Calculated properties

Formula  Symmetry  System  Method  Remark  Result
rhombohedral AlLaO3  R-3c, #167  vanadium at the Al position, most stable configuration of each charge state  DD-r2SCAN  rough, as the host's stress is far from linear; not checked against measurements  lowest eigenvalue of the elastic dipole tensor in charge state +2, with the Fermi level at the VBM (positive for lattice expansion) 2.9 eV; middle principal elastic dipole moment at charge +2, Fermi level at VBM (sign convention: positive expands the crystal) 2.9 eV; largest principal value of the elastic dipole tensor in charge state +2 with the Fermi level at the VBM (positive for lattice expansion) 3.2 eV
F/Si(100)-(2×1) (1 ML, one F per dimer atom)  -  N atom (bonded to 2 C and Zr; one of 3 alike) of intact adsorbed Zr(NMe2)4, coverage 0.85 × 10¹⁴ cm⁻²  PBEsol ΔSCF on r2SCAN+rVV10 geometries  not checked against measurements; at best metastable, as a reacted form is lower  N 1s BE shift vs. N bonded to 2 C and Zr in TDMAZ vapor 0.77 eV
Ge(111):F (1 F per top Ge)  -  etch step (*Ge)3GeF + H(g) → (*Ge)2GeHF + *Ge• (H• breaking the Ge-Ge back bond), simulation cell of 1.25 nm²  r2SCAN+rVV10  -  change in surface-normal dipole per cell with products adsorbed vs. the pre-reaction surface (outward positive) 0.17 e Å
zinc-blende InP  -  Ag at the In position (Ag_In), spin-polarized, total moment 1 μB at charge state -1 and 0 μB at charge state -2  HSE06  such values missed their lab check  photoluminescence linewidth at 0 K for recombination of a conduction-band electron with the defect in charge state -1 0.12 eV; emission bandwidth at 0 K for hole capture by a center of charge -2 0.11 eV
TS2, oxidation of Cd-Te by H2O2 in water, cluster Cd(OH)(H2O)2-TeH (model of CdTe)  -  3 further explicit waters, etchant at 1 mol/L, multistep oxidation; at this point: H transfer  ωB97M-V/SMD//B3LYP-D4  -  Cd-Te WBO (bond to leaving group) 0.38; q_IAO(central Cd) 1.44 e; IAO charge on the leaving Te 0.62 e
the reaction Al(hfac)I2* → AlI2* + hfac* on Al/Cu-terminated η2-CuAl(001) (axes b < c < a)  -  hfac: hexafluoroacetylacetonate  RPBE//rev-vdW-DF2  this method puts whole depositions too far uphill  reaction energy for separately adsorbed reactants and products -0.11 eV
fcc Ir Σ9 (221)[1-10] symmetrical tilt grain boundary containing H  -  interstitial solute, areal density 4.51 nm⁻²  PBEsol + SOC + Landauer transport  the same calculation in r2SCAN missed its lab check on pure metals' clean boundaries; may not be converged  impurity-induced excess boundary resistance (resistance × area) 0.044 fΩ m²; resistance-area product 0.716 fΩ m²; mean electron reflectance 57.3 %; Landauer conductance per unit area 0.8002 ×10¹⁵ S/m²
amorphous SiO2 with a surface OH density of 4.1 nm⁻²  -  band of the C-C stretch of CH3 bonded to C (mixed with the N-C stretch of CH2 bonded to C and N; rock of CH3 bonded to C; the lower in wavenumber of 2 such; one mode per cell) at the reacting site before the step O-H* + O-Hf(NEtMe)3* → (O)2Hf(NEtMe)2* + HNEtMe (earlier: Hf(NEtMe)4 binds at O-H and loses NEtMe as HNEtMe), in-plane cell area of 1.5 nm²  r2SCAN+rVV10  not checked against measurements; one small patch, and a learned potential made the glass  IR intensity per cell with the field normal to the surface 36 km/mol
(11-20) face of 4H-SiC, initially bare, after uptake of 7.5 H per square nanometre  -  removal of one surface atom as SiH4(g), surface area of 1.07 nm² per cell  rev-vdW-DF2//r2SCAN+rVV10  not checked against measurements; an upper bound  E_removal (easiest site found, any ligands from the surface) 6.85 eV
rutile-phase TiO2 with 3 boron substituted for titanium and 1 interstitial boron for every 16 formula units  -  lowest-energy configuration found, relaxed to zero stress, space group P1, parent rutile axes with a ≤ b  PBEsol on r2SCAN+rVV10 geometries  not checked against measurements; the rutile cell can't hold a distortion that may lower it  site-averaged aa component of the Ti Born effective charge tensor 5.69 e; average Born effective charge of Ti along the b axis 5.84 e; average c-axis Born charge of titanium 6.34 e; site-averaged aa component of the B Born effective charge tensor 2.36 e; average Born effective charge of B along the b axis 2.64 e; average c-axis Born charge of boron 3.80 e
[Cu(C6H12NO4)(H2O)2]⁺ + e⁻ ⇌ [Cu(C6H12NO4)(H2O)] + H2O couple in water  -  ligand, in any protonation state: bicinate  r2SCAN-D4/SMD//B3LYP-D4 with no outer waters and a literature proton hydration energy  the same calculation in ωB97M-V/SMD missed its lab check; the method's mean absolute error on like measurements is 0.26 V  standard potential E° vs. SHE -0.37 V
ZnGaInO4  P2/m, #10  Re at the Ga position (Re_Ga), Ga and Zn arranged in rows, defect charge +1, total spin 3/2, approximate point group C1  DD-PBE0 on HSE06 geometries  -  total spin population on the Ga atoms 0.04 electrons; total spin population on the In atoms 0.02 electrons; total spin population on the O atoms 0.70 electrons; total spin population on the Re atoms 2.21 electrons; total spin population on the Zn atoms 0.04 electrons
Sn_Ru at the Σ5 (310)[001] STGB of CsCl-type RuAl  -  A = 0.84 nm² per solute  PBEsol  not checked against measurements  segregation energy at the most stable site, relative to a substitutional site in bulk RuAl (negative = favorable segregation) -0.97 eV
Si–N bond cleavage in SiF3-NHBH2 (a cluster model of SiBN) by OH⁻ in aqueous solution  -  explicit solvation by 3 further H2O, 1 mol dm⁻³ etchant, associative mechanism as an alternative to the lowest route found  r2SCAN-D4/SMD//B3LYP-D4  this method missed its lab check; ωB97M-V's Si-N barriers are far below those from measured etch rates  Gibbs free energy of activation ΔG‡ at 25 °C for the greatest climb from the reactants or any previously reached minimum 83.5 kJ mol⁻¹
hydroxylated (111)-oriented slab of bixbyite In2O3 with 3.4 bridged OH groups per nm²  -  surface In atom (bonded to 5 O; 1.5 Å below the adsorbate-free surface's top heavy atom) beside the adsorbed product of the step O-InMe2* + H2O → O-InMe(OH)* + CH4 (earlier: InMe3 binds at O-H and loses Me as CH4), coverage 0.56 × 10¹⁴ cm⁻²  r2SCAN+rVV10  the product may have lower forms  shortest In–O bond length 2.09 Å; max. In-O bond distance 2.28 Å
H2 adsorbed on the mixed aluminum/rhodium-terminated (110) face of RhAl already covered with 6.9 chlorine atoms per square nanometer  -  in-plane cell area 1.01 nm²  rev-vdW-DF2  -  net charge of the adsorbed species by Bader analysis 0.00 e; work function change upon adsorption, ΔΦ -0.16 eV; top harmonic vibrational frequency of the adsorbed species 2537 cm^-1